{"formula": "bare TiN(100) versus amorphous Si3N4 with 4.3 NH2 and 4.3 NH per nm²", "case": "initial uptake of bis(ethylcyclopentadienyl)ruthenium after the inhibitor CF3COOH (100 Pa; a full layer wherever it stays), precursor at 10 Pa", "xc": "transition-state theory on rev-vdW-DF2//r2SCAN+rVV10 (no better than guessing on published processes)", "remark": "this method missed its lab check on sticking probabilities; first steps on ideal surfaces, not a film's selectivity; one patch of a glass that a learned potential made; the slab has a lower form; this approach missed its lab check on selectivity; uptake on Si3N4 may be too high; uptake on TiN(100) may be too low", "decades of uptake selectivity, TiN(100) over Si3N4, at 150 °C": -2.0, "decades of uptake selectivity, TiN(100) over Si3N4, at 250 °C": -1.5, "decades of uptake selectivity, TiN(100) over Si3N4, at 350 °C": -1.2}